compound & system & theory & remark & energy relative to the polar o-phase (Pca2_1) [meV per formula unit] \\
\hline
t-Hf$_{0.75}$Zr$_{0.25}$O$_{2}$:Sc (P42/nmc) with 6.25% Sc on the cation sublattice and 1.56% charge-compensating V_O on the O sublattice & stress-free, Hf$_{23}$Zr$_{7}$Sc$_{2}$O$_{63}$ SQS supercell, one configuration & DFT-LDA & the same calculation in r2SCAN+rVV10 missed its lab check & 30.3 \\
(Al, P)-codoped t-Hf$_{0.5}$Zr$_{0.5}$O$_{2}$ (P42/nmc) with dopants on 3.12% and 3.12% of cation sites, respectively & stress-free, Hf$_{15}$Zr$_{15}$AlPO$_{64}$ SQS supercell, one configuration & r2SCAN meta-GGA & the same calculation in r2SCAN+rVV10 missed its lab check; the tetragonal cell is distorted, and is tetragonal only on average & -24.4 \\
(Ba, Ta)-codoped t-HfO$_{2}$ (P42/nmc) with dopants on 6.25% and 12.5% of cation sites, respectively & stress-free, Hf$_{26}$Ta$_{4}$Ba$_{2}$O$_{64}$ SQS supercell, one configuration & DFT-LDA & the same calculation in r2SCAN+rVV10 missed its lab check; the tetragonal cell is distorted, and is tetragonal only on average & 20.7 \\
non-polar orthorhombic (Pbcn) HfO2 with Y on 3.12% of the cation sites and V on 3.12% of the cation sites & stress-free, one quasi-random Hf30YVO64 cell & HSE06 on r2SCAN+rVV10 geometries & not checked against measurements & -12.2 \\